We ran PBE+U on Cr6Sr2BaO12 in P-6, No. 174 and found that its volume is 11.8 Å³/atom.

We ran PET-MAD-S 1.6 (machine-learned potential) on Pb2CGe in R3m and found that its shear modulus (Hill average) is 22.98 GPa, its Young's modulus (Hill average) is 60.34 GPa, its elastic constant C11 is 83.81 GPa, its elastic constant C12 is 36.63 GPa, its elastic constant C13 is 36.99 GPa and its elastic constant C33 is 96.26 GPa.